rev-vdW-DF2 predicts that a 2D sheet of C (carbon) (2L, θ = 0°, C-over-hollow registry) has an a of 2.468 Å, an average nearest-neighbor distance of 1.425 Å, a thickness between the outermost atoms of 3.364 Å and a vertical separation of the two layer centers of 3.363 Å.
optB88-vdW predicts that tetragonal Br1 Cl1 N2 Th2 (No. 99) ((1+1) SL) has an electron effective mass of 0.73 mₑ.
PBEsol gives MnCrNi2As2 (Pm) (2 + 2 superlattice) a magnetic moment per atom of 0.77 μ_B/atom.
PET-OMat-S (machine-learned potential) predicts that monoclinic Bi2 Na2 S3 Te1 (No. 8) has an average volume per atom of 26.8 Å³ per atom.